formula, space group, case, method, remark, result
NbO8TiW2, No. 35, -, LDA, -, electronic DOS in a window of about ±0.4 eV centered on the Fermi energy 0.353 states/eV per atom
α-AlC2Ti3, -, "Ge dopant on a C site, sublattice concentration 1/16", optB88-vdW, -, electronic DOS in a window of about ±0.4 eV centered on the Fermi energy 0.357 states/eV per atom
CuIrS2, No. 10, -, HSE06, -, calculated Eg (direct) 1.340 eV
Zr5CdPb3, P63/mcm, -, PBEsol, -, mean atomic volume 21.9 Å^3/atom
Ga2Mg6Mn, No. 189, -, LDA, not the ground state, magnetization M 0.32 μ_B/atom
HgSSe2Zn2, No. 1, -, PET-OMat-S+D3(BJ) (machine-learned potential), -, K0 60 GPa
DyNi2P2, No. 139, -, r2SCAN, -, magnetization M 0.96 μ_B/atom
CuNi2Ti, No. 59, -, r2SCAN+rVV10, -, electronic DOS in a window of about ±0.2 eV centered on the Fermi energy 0.511 states/eV per atom